With r2SCAN+U, we obtain for O3-NaVO2 (temperature: 300) a 4ph share of the scattering rate of heat-carrying phonons (r2SCAN+U, 300 K) of 5.55 % and a mean free path at which the normalized cumulative κph reaches 0.5 at 300 K in r²SCAN+U BTE calculations of 16.4 nm.